Simulation summary

HgSnS (P21/m), (100) surface, ending in Hg over Hg; r2SCAN+rVV10; work function 3.96 eV
CaSc₃Rh₄ (#166), (0001)-oriented surface, Ca termination above Rh; DFT (r2SCAN); work function 2.46 eV
Mg₃TaRh₄ (#47), (011)-oriented surface, half a plane of MgRh termination above MgRh and TaRh; DFT (r2SCAN); work function 3.71 eV
HfNiGe (Pnma), (001) surface, ending in Ni over Ge; DFT (r2SCAN); work function 4.50 eV
ternary skutterudite Rh₂Ge₃Se₃, (011̄2)-oriented surface, 2 Ge termination above 2 Se; DFT (r2SCAN); work function 4.69 eV
Ca₂SnGe₂ (#127), (110)-oriented surface, half a plane of Sn termination above Ca; DFT (r2SCAN); work function 3.60 eV
HoPd₂Ge₂ (#139), (101)-oriented surface, Ho termination above Pd; DFT (r2SCAN); work function 2.84 eV
SmCu₄Ag (#216), (111)-oriented surface, Ag termination above Cu; DFT (r2SCAN); work function 4.30 eV
Fe₁₄CoAl (#65), (110)-oriented surface, Fe₃Al termination above 4 Fe; DFT (r2SCAN); work function 4.18 eV
Y₂IrIn₈ (#123), (001)-oriented surface, YIn termination above 2 In; DFT (r2SCAN); work function 3.71 eV
ZrFe₅P₃ (#62), (100)-oriented surface, 2 Fe termination above Fe; DFT (r2SCAN); work function 4.42 eV
Ca₃YSe₄ (#65), (010)-oriented surface, CaYSe₂ termination above Ca₂Se₂; r2SCAN+rVV10; work function 2.12 eV
VAs₂ (#12), (201̄)-oriented surface, As termination above As and V; DFT (r2SCAN); work function 5.00 eV
KNbS2 (P63/mmc), (10-10) surface, ending in S over KNb; DFT (r2SCAN); work function 3.25 eV
Sr₅Ta₅O₁₇ (#58), (110)-oriented surface, O termination above O, O (out of SrO), O, Ta₂O₂ and 2 Sr; DFT (r2SCAN); work function 3.01 eV
Mo₂B₃ (#63), (010)-oriented surface, Mo termination above B; DFT (r2SCAN); work function 4.18 eV